Simulation summary

crystal & space group & system & method & remark & result \\
\hline
Pb₆SnSe₇ & R3̄m & - & DFT-PBEsol & - & formation energy -0.53 eV per atom \\
ZrInAl₂ & I4̄m2 & - & hybrid DFT (HSE06) & - & volume 19.0 Å³ per atom \\
Ba2AgCu & R3m & -3% biaxial strain in the (11-20) plane & hybrid DFT (HSE06) & without LO-TO splitting & highest zone-center phonon frequency 136 cm⁻¹ \\
NaLi₂Zr₃Rh₃Sn₃ & Imm2 & - & PET-MAD-S 1.6+D3(BJ) (machine-learned potential) & without LO-TO splitting & highest zone-center phonon frequency 375 cm⁻¹ \\
In₄Ga₃Sb₂As₅ & R3m & - & PET-OMAD-S (machine-learned potential) & - & volume 27.5 Å³ per atom \\
TiZrSnS₆ & Cm & -0.8% biaxial strain parallel to (001) & rVV10 & - & energy relative to the unstrained cell 0.801 meV/atom; mean in-plane stress, positive in tension -0.725 GPa \\
Co3PdN & Pm-3m & - & DFT (r2SCAN) & - & lowest optical phonon at the zone centre (negative if imaginary) 138.2 cm⁻¹ \\
Ti2Nb2VN5 & P3m1 & - & PET-OMAD-S (machine-learned potential) & - & shear modulus (Hill average) 191.9 GPa; Young's modulus (Hill average) 469.3 GPa; elastic constant C11 525.3 GPa; elastic constant C12 133.9 GPa; elastic constant C13 138.1 GPa; elastic constant C33 687.7 GPa \\